{"formula": "the aqueous oxidation of the Si-C bond of Si(OH)F2-CH2SiH3 (a cluster model of SiC or SiCO) by H2O2 with F⁻", "case": "3 further explicit waters, etchant at 1 mol/L, its parts already together, multistep oxidation", "xc": "ωB97M-V/SMD//B3LYP-D4", "remark": "this method missed its lab check; probably too high, as this functional overestimates saddles with a long O-O bond", "electronic energy of the third transition state relative to the separated reactants (C-O forms, Si-C breaks, O-O breaks and H transfer) [kJ/mol]": 61.0}